At the PBEsol on HSE06 geometries level, a substitutional Co impurity in diamond-cubic germanium (space group #227) (at the measured lattice, charge 0, spin 1/2, about C3v symmetry, nucleus: Ge with 4 Ge at 2.44 to 2.45 Å, 6.17 Å from the atom with the most spin, mean of 3 alike) (remark: another electronic state than HSE06's; may be spin-contaminated; the isotropic part lacks core polarization) shows an isotropic component of the germanium-73 hyperfine tensor of -14.7 MHz and a ⁷³Ge dipolar hyperfine constant T (A∥ = a_iso + 2T) of -0.55 MHz.